Calculated properties

We ran transition-state theory on r2SCAN+rVV10 on the reaction MoCl5 → MoCl4* + Cl* at a full inhibitor layer of butanethiol (bound by BuSH → C4H9S* + ½ H2; 5.9 per nm²) on Mo (110), bare (1.54 nm² cell, gas at 10 Pa) (remark: not checked against measurements; each molecule is taken to wait as the bound ion; from a constrained structure, not a true saddle; the inhibitors move aside, over an unknown barrier; the top may be a constrained point on the way into the layer; with estimated vibrations) and found that its log10 of the rate constant of the reverse reaction in s⁻¹ at 400 °C is 2.8.